First-principles data

BEEF-vdW gives PdAgO2 (Pmmm) (+1% biaxial strain in the (001) plane) a DOS within ~0.2 eV of E_F of 0.470 states/eV per atom, a ⟨v_F⟩ of 3.048 10⁵ m/s, an energy relative to the unstrained structure of 1.013 meV atom⁻¹ and an average in-plane stress (tensile positive) of 1.303 GPa.
HSE gives hexagonal GeO2 ((0001) plane strained biaxially by +3%) a lowest optical-branch frequency at the BZ center (negative for an imaginary mode) of 107.5 cm⁻¹.